Within r2SCAN meta-GGA, Hf2GeP [P6_3/mmc, hexagonal] is found to have a net moment of 0.0 μB per atom. Within r2SCAN+rVV10, KHg(CN)2I [Cmcm, orthorhombic] is found to have a net moment of 0.0 μB per atom. Within r2SCAN meta-GGA, Li2CdSiTe4 [I-4, tetragonal] is found to have a net moment of 0.0 μB per atom. Within r2SCAN+rVV10, LaBiOS2 [P4/nmm, tetragonal] is found to have a net moment of 0.0 μB per atom. Within r2SCAN meta-GGA, BaPb3 [Pm-3m] is found to have a net moment of 0.0 μB per atom. Ir3AgZn2Al2 [P4/mmm, tetragonal] was studied in r2SCAN meta-GGA, where its net moment equals 0.0 μB per atom. Within r2SCAN+D4, BiThO3(IO3) [P2_1/c, monoclinic] is found to have a net moment of 0.0 μB per atom. Within r2SCAN meta-GGA, ZnInCl3 [R3m] is found to have a net moment of 0.0 μB per atom.